Simulation summary

compound & space group & system & method & mobility of electrons along the most favourable axis, calculated with full matrix elements [cm²/(V s)] & basal-plane electron mobility [cm²/(V s)] & electron mobility along [001] (tetragonal) or [0001] (trigonal or hexagonal) [cm²/(V s)] & weighted electron mobility μ(m*_DOS/m_e)^(3/2) [cm²/(V s)] & electron transport relaxation time τ_e [fs] & magnitude of the thermoelectric power α for electron doping of 10¹⁸ cm⁻³ within that model [uV/K] \\
\hline
PbI₂ (lead(II) iodide) & P6₃/mmc, hexagonal & carriers: electrons & PBEsol, with HSE06's band energies & 16 & 14 & 16 & 18 & 7 & 490 \\